Computed values

With WC, we obtain for In-site Si (site 1 of 2) in In2BaO4 [P21/m] (substituted fraction x = 1/8) (remark: doubtful: it includes the strain energy of another functional's geometry) a substitution energy of -0.9 eV.

Calculations on a neutral Sr vacancy defect (12-fold site) in YSrO [P-1] (36-atom host supercell) with r2SCAN yield a density of states within about 0.4 eV of the Fermi level of 0.700 states/eV per atom.

With HSE06, we obtain for a film with its surfaces parallel to the (010) planes of Cr2W3V3 (~8 Å thick ({110} of the parent tetragonal lattice)) a density of states within about 0.2 eV of the Fermi level of 0.516 states/eV per atom.

Calculations on In substituting for Sn (next to 2 Ge and 2 Sn) in Sn2Ge3 [C2] (1 in 12) with r²SCAN+rVV10 yield a density of states within about 0.4 eV of the Fermi level of 0.159 states/eV per atom.

With PBEsol, we obtain for Al-site Pb (site 2 of 4) in Al4Ga2AsSb5 [P3m1] (substituted fraction x = 1/16) a substitution energy of 1.2 eV.

With PBEsol, we obtain for AlPd4Sc5 [P4/mmm] a bulk modulus of 111 GPa.

With PBEsol+SOC, we obtain for Si-site Cr (site 1 of 2) in Pt2Si [P-62m] (16.7% Cr substitution) a density of states within about 0.4 eV of the Fermi level of 0.467 states/eV per atom, a net spin moment of the cell of 2 μB, a largest spin moment on one atom of 2.068 μB and a largest orbital moment on one atom, in size of 0.168 μB.

With LDA, we obtain for the (010) face of Ag3O4 [P21/c] (film thickness 13.8 Å) a work function of 6.5 eV.

Calculations on a neutral Se vacancy in PtSeTe [C2/m] (36-atom cell, from the pure elements) with HSE06 (remark: doubtful: it includes the strain energy of another functional's geometry) yield a formation energy of 1.7 eV.

Calculations on a neutral O interstitial in NiCO3 [R-3c] (40-atom cell, from the pure elements) with PBEsol (remark: not the ground state) yield a formation energy of 3.4 eV.

With HSE06, we obtain for O-site C in beta-PbO2 [P42/mnm] (3.12% C substitution) a calculated gap between filled and empty levels of 0.139 eV.

With PBEsol, we obtain for C14 TaCo2 [P63/mmc] a density of states within about 0.4 eV of the Fermi level of 1.414 states/eV per atom and a largest spin moment on one atom of 0.000 μB.